First-principles data

- hexagonal chromium disilicide, Ca_Cr center, 1 in 9: mBJ calculated gap between the highest occupied and lowest unoccupied levels 0.000 eV
- MgTi4N5 (space group Immm), (001) surface, 14.9 Å film: DFT (PBEsol) work function 3.3 eV
- Bi3Sb3Te8 (space group C2/m): hybrid DFT (HSE06) ΔEf -0.1 eV per atom
- orthorhombic C3CrTaZr(010) slab (space group Imm2, no. 44), 8.9 Å film: rVV10 (remark: doubtful: it includes the strain energy of another functional's geometry) γ_surf 1.6 J/m2
- monoclinic PPd8Si2(110) slab (space group C2/m, no. 12), 11.6 Å film: DFT (r2SCAN) γ_surf 1.6 J/m2
- monoclinic Pd5Sn(100) slab (space group C2/m, no. 12), 12.4 Å film: DFT (PBEsol) γ_surf 1.8 J/m2
- orthorhombic GaIn2Mg3(010) slab (space group Cmmm, no. 65), 6.8 Å film: DFT (r2SCAN) nearest-neighbor distance averaged over all atoms 3.044 angstrom, film thickness t from the outermost nuclear positions 4.826 angstrom, closest atom–atom distance 2.995 angstrom
- monoclinic Mo2Si5Ti4 (space group C2/c, no. 15), As_Si center (next to 4 Mo, 2 Si and 4 Ti), 1 in 20: r2SCAN+SOC electronic density of states near the Fermi level (within about 0.4 eV) 0.465 states/eV per atom
- orthorhombic Ge3Sc(001) slab (space group Cmcm, no. 63), 7.6 Å film: DFT (r2SCAN) electronic density of states near the Fermi level (within about 0.2 eV) 0.352 states/eV per atom
- high-temperature Ge3Ru2, Mg_Ru center (site 1 of 3), 1 in 16: DFT (r2SCAN) substitution energy E_sub 2.8 eV
- tetragonal Al2Se2Te (space group I4_1md, no. 109): DFT (r2SCAN) single-crystal elastic constant C33 45.51 GPa, single-crystal elastic constant C44 20.87 GPa, Poisson's ratio νH in the Hill approximation 0.210, speed of sound (longitudinal, polycrystalline) 3.671 km s⁻¹, polycrystalline shear wave velocity 2.224 km s⁻¹, Debye temperature derived from elastic moduli 238.5 K
- tetragonal BaGa6Pd (space group P4/mmm, no. 123), Li_Pd center, 1 in 4: DFT (r2SCAN) substitution energy E_sub 1.4 eV